DFT results

Calculations on ScAgF4 in P21/c with AM05 yield a calculated smallest direct gap of 2.502 eV.